First-principles data

r²SCAN run on O2SnZn in C2/m finished: volume per atom = 15.3 Å³ per atom
r²SCAN+rVV10 run on In2Rb3Sb3 in Cmcm finished: density = 4.83 g/cc, ΔE vs. competing phases = 23 meV/atom, cohesion energy = 2.52 eV per atom
r²SCAN+rVV10 run on AlSeSi in R-3m finished: formation energy from the elements = -0.57 eV per atom
r²SCAN run on BeFe5 in Cmmm, (131) surface finished: non-dissociative N2 adsorption energy with the r2SCAN functional = -1.03 eV
r²SCAN run on NaNi2O4 in P2/m finished: computed smallest direct gap = 0.60 eV
RPBE run on As2CuIn3Se2 in P-4m2, (001) surface finished: CO adsorption energy (RPBE) = -0.33 eV, COOH adsorption energy (RPBE) = 0.80 eV, ΔE_CO* − ΔE_COOH* calculated with RPBE = -1.12 eV
the study of doping limits (r²SCAN, against HSE06's band edges) run on HoO4Sb in P-1 finished: n-type doping limit below the CBM = -0.01 eV, p-type doping limit above the VBM = 1.64 eV
HSE run on O3RaZr in Pm-3m finished: net magnetic moment μ = 0.00 μB per atom
r²SCAN run on AgAlO8Si3 in P-1 finished: density = 3.40 g/cc, ΔE vs. competing phases = 16 meV/atom, cohesion energy = 6.07 eV per atom
r²SCAN+rVV10 run on Ga2Se5 in C2/m finished: volume per atom = 25.5 Å³ per atom
r²SCAN run on AgAl7Sr2 in P4mm finished: rms Fermi velocity = 7.64 10⁵ m/s, plasma frequency along the a axis = 4.77 eV, plasma frequency along the b axis = 4.77 eV, ħω_p,c = 1.35 eV
r²SCAN+rVV10 run on C2GeSn in I-42d, NSP calculation finished: density = 6.50 g/cc, cohesion energy = 5.18 eV per atom
r²SCAN run on In23Sc8W in P4/mmm finished: modulus of rigidity (G) = 32 GPa, Young's modulus = 84 GPa
the study of adsorption in HSE06+D4 (starting from r²SCAN's structures) run on GaSiTi6 in P-6m2, (0001) surface (remark: on one of two sides that nearly tie) finished: H adsorption energy (HSE06+D4) = -1.58 eV, S adsorption energy (HSE06+D4) = -3.76 eV, HSE06+D4 adsorption energy difference (H minus S) = 2.18 eV
r²SCAN+rVV10 run on AgIn2SbTe2 in I-4m2, (001) surface finished: electron affinity (semilocal DFT) = 4.77 eV, semilocal ionization energy = 4.89 eV
r²SCAN, against HSE06's band edges run on B9MgN in R-3m, Mn_i center finished: defect donor level below the conduction band edge = 0.53 eV, depth of the defect's deepest level from the nearer band edge = 0.96 eV
r²SCAN run on MgZr8 in Cmcm finished: bulk elastic modulus = 88 GPa
r²SCAN run on DyHf4N6 in Cmcm, neutral V_N center, N-rich conditions finished: ΔEf = 4.33 eV
r²SCAN run on Si3U in Pm-3m finished: computed VBM–CBM gap = 0.00 eV; vs experiment: band gap 0 eV (cubic, metallic, no gap)
r²SCAN run on TiPt12In3 in P4/mmm finished: modulus of rigidity (G) = 77 GPa, Young's modulus = 207 GPa
r²SCAN+rVV10 run on HoNaTe2 in R-3m, (10-14) surface (remark: 4f levels left out) finished: IP = 5.06 eV
r²SCAN run on BGe2Sb in I-42d, (116) surface finished: surface formation energy = 0.98 J/m²
r²SCAN run on Cd2GePt3 in R-3m finished: net magnetic moment μ = 0.00 μB per atom
r²SCAN run on Zr6NiSn2 in P-62m finished: modulus of rigidity (G) = 58 GPa, Young's modulus = 149 GPa